Computed values

HSE06+D3 predicts that triclinic C$_{18}$H$_4$F$_4$N$_4$S$_4$ [P-1] (under an applied pressure of 1.5 GPa) (remark: doubtful) has a CBM effective mass of 1.80 m₀.
rev-vdW-DF2 predicts that Sn2GeS6 [P-3m1] has a CBM effective mass of 0.49 m₀.
LDA gives rhombohedral perovskite NbKO$_3$ a CBM effective mass of 0.45 m₀.
r2SCAN+D3(BJ) predicts that C4H6Cl10Si4 [P-1] (remark: doubtful: the cell isn't fully relaxed) has a CBM effective mass of 0.86 m₀.
r²SCAN predicts that orthorhombic gallium tantalum oxide GaTaO$_4$ [Imm2] has a CBM effective mass of 0.96 m₀.
LDA gives monoclinic ScNa2AsSe2S2 [No. 10] (in the Na2ScSbSe2S2 lattice) a CBM effective mass of 0.24 m₀.
r2SCAN+D3(BJ) gives tetragonal CTe$_2$ [P4$_2$/mnm] a CBM effective mass of 0.59 m₀.
PBEsol predicts that rhombohedral cesium potassium gold phosphide Cs$_3$K$_2$AuP$_2$ [R-3m] (remark: doubtful) has a CBM effective mass of 0.24 m₀.
TASK predicts that tetragonal AlInB$_2$N$_4$ [I-42m] has a CBM effective mass of 0.35 m₀.
HLE16 predicts that W3S2Se4 [P3m1] has a CBM effective mass of 0.53 m₀.
mTASK gives rhombohedral InLaTeSe [R3m] a CBM effective mass of 0.85 m₀.
HISS predicts that cubic hafnium manganese iridium germanide HfMnIrGe [F-43m] has a CBM effective mass of 0.56 m₀.
rVV10 predicts that GeBr4 [C2/c] (at 8 GPa) has a CBM effective mass of 0.94 m₀.
MS-B86bl gives rhombohedral CBrN [R3m] a CBM effective mass of 1.00 m₀.
r²SCAN predicts that trigonal KCsTeF$_6$ [P312] has a CBM effective mass of 1.89 m₀.
PBEsol gives CaNb2O6 [P4/mmm] (remark: doubtful) a CBM effective mass of 0.39 m₀.